First-principles data

BaZn2O3 [Immm, No. 71] by DFT-r2SCAN -> cell volume per atom 13.3 Å³ per atom
Hf2Pt3 [I4/mmm, No. 139] by DFT-HSE06 -> electronic density of states near the Fermi level (within about 0.2 eV) 0.355 states/eV per atom
rock-salt PbSe [Fm-3m], -0.5% biaxial strain in the (110) plane by rev-vdW-DF2 -> calculated bandgap 0.28 eV; vs lab value: unstrained PbSe (halite, Fm-3m): band gap 0.26 eV (298 K)
ordered CdS0.2Se0.6Te0.2 [R3m, No. 160], -1.2% uniaxial deformation along [11-20] by DFT-r2SCAN -> strain energy 0.585 meV atom⁻¹, uniaxial stress (tension positive) -0.536 GPa
GaPbIO6 [P312], +1% biaxial strain in the (0001) plane by DFT-PBEsol -> minimum optical phonon frequency ω_min at the Γ point (imaginary modes negative) 79.02 cm^-1, mean high-frequency relative permittivity 4.756, isotropically averaged refractive index n(λ → ∞) 2.181
Ag2ZnSnS3Se [Cm, No. 8] by evGW0@r2SCAN -> calculated lowest direct band-gap energy E_dir 1.160 eV
GaAl5P5Sb [P3m1, No. 156] by HISS -> calculated lowest direct band-gap energy E_dir 1.252 eV
Cd3Sn3Se2Te4 [C2/m, No. 12], same cell size and shape as Pb3Sn3Se2Te4 by DFT-HSE06 (remark: doubtful) -> calculated lowest direct band-gap energy E_dir 0.650 eV